Computed values

- PtPd₄Cu₄ in I4/mmm, #139: PET-OMat-S (machine-learned potential) bulk elastic modulus 163 GPa
- YPdBC in P4/nmm, #129: PBEsol bulk elastic modulus 167 GPa
- Ba₂YSnO₆ in Fm3̄m, #225: HISS bulk elastic modulus 141 GPa
- Ta3AsP2 in P-6m2: PBEsol bulk elastic modulus 206 GPa
- Y3Rh2AuIn3 in P-62m: PBEsol bulk elastic modulus 104 GPa
- RhAsTe in Pca21: PET-OMAD-S+D3(BJ) (machine-learned potential) bulk elastic modulus 138 GPa
- Nb₄Co₄Si₃Ge in P4̄3m, #215: MACE-MPA-0 (machine-learned potential) bulk elastic modulus 197 GPa
- Sc2GeO5 in C2/c: PBEsol bulk elastic modulus 149 GPa
- MoRh₂Cu in I4/mmm, #139: HSE03 bulk elastic modulus 265 GPa
- Fe₄Co₃Ni₉ in R3̄m, #166: PET-OMat-S (machine-learned potential) bulk elastic modulus 170 GPa
- La₇LuSi₈O₂₈ in P1, #1: PBEsol bulk elastic modulus 117 GPa
- YFeB in P4/nmm: SevenNet-l3i5 (machine-learned potential) bulk elastic modulus 77 GPa